First-principles data

crystal  symmetry  observed  functional  result
empressite (AgTe)  -  density = 7.61 g/cm³ (empressite, calculated from cell, X-ray)  r²SCAN+rVV10  mass density 7.55 g/cc; energy relative to competing phases 8 meV per atom; atomization energy per atom 2.89 eV atom⁻¹
KHoTi2O6  Pmc21  -  r²SCAN, of the electrons alone, at long wavelengths  refractive index n 2.308; linear birefringence 0.100
La2ThO4Te  P4/mmm  -  r2SCAN meta-GGA  mass density 7.53 g/cc; atomization energy per atom 7.05 eV atom⁻¹
CrVO4-type InPO4  -  density = 4.9 g/cm³ (orthorhombic, 298 K)  r²SCAN+rVV10  mass density 4.85 g/cc; energy relative to competing phases -69 meV per atom; atomization energy per atom 5.23 eV atom⁻¹